Simulation summary

BaSr₃Ti₄O₁₂ (I4mm, tetragonal) by DFT-HSE06 => lattice thermal conductivity in its best direction at 300 K by the Boltzmann equation in HSE06 4.79 W/(m K)
InSi2P (Pmn21), (010) surface by r²SCAN+rVV10 => surface energy 0.9 J/m²
TiNbS (P4/nmm, tetragonal) by rev-vdW-DF2 => energy of formation -1.0 eV per atom
Ti₃NbW₂C₆ (C2/m, monoclinic) by r²SCAN with the coupling to phonons => Sommerfeld coefficient γ in r2SCAN 18.18 mJ/(mol K²)
Lu₃TaO₇ (C222₁, orthorhombic) by DFT-HSE06 => calculated band gap 5.0 eV
TiVO4 (I41md) by HSE06, on the structure from r²SCAN+U => electronic permittivity 6.84
HfGeO4 (I41/amd) by DFT-HSE06 => calculated least direct gap 6.19 eV
GeSiB₃₁As₃₁ (11-20) (R3m, rhombohedral) by DFT-r2SCAN => surface energy 1.5 J/m²